monoclinic V₄SnGa₂O₁₀F₂ in Cm was studied in r2SCAN+U (remark: the magnetic order is undecided), where its largest atomic moment equals 1.53 μB, its magnetisation equals 0.18 T and its lead of parallel spins over the best other order equals -2 meV per magnetic atom.
tetragonal Co₅Ge₂B in I4/mcm was studied in r2SCAN meta-GGA, where its largest atomic moment equals 1.51 μB, its magnetisation equals 0.74 T, its size of the spin polarisation at Fermi level equals 46 % and its lead of parallel spins over the best other order equals 27 meV per magnetic atom.
Within r2SCAN meta-GGA, cubic VHfF₆ in Fm3̄m (remark: the magnetic order is undecided) is found to have a largest atomic moment of 2.25 μB and a magnetisation of 0.26 T.
Ba2CuO3 in Immm was studied in r2SCANh, where its largest atomic moment equals 0.56 μB and its magnetisation equals 0.00 T.
Within r2SCAN meta-GGA, cubic VOs₂Si in Fm3̄m (remark: the magnetic order is undecided) is found to have a largest atomic moment of 0.89 μB, a magnetisation of 0.00 T, a size of the spin polarisation at Fermi level of 0.00 % and a lead of parallel spins over the best other order of -3 meV per magnetic atom.
orthorhombic NiMn₂Ti₃Sb₃ in Imm2 was studied in r2SCAN meta-GGA, where its largest atomic moment equals 2.76 μB, its magnetisation equals 0.20 T, its size of the spin polarisation at Fermi level equals 72 % and its lead of parallel spins over the best other order equals 39 meV per magnetic atom.
rhombohedral Pd₃Co₂ in R3̄m was studied in r2SCAN meta-GGA, where its largest atomic moment equals 2.11 μB, its magnetisation equals 0.83 T, its size of the spin polarisation at Fermi level equals 66 % and its lead of parallel spins over the best other order equals 7 meV per magnetic atom.
orthorhombic NiBa₂O₃ in Immm was studied in r2SCAN+U, where its largest atomic moment equals 1.55 μB, its magnetisation equals 0.00 T and its lead of parallel spins over the best other order equals -95 meV per magnetic atom.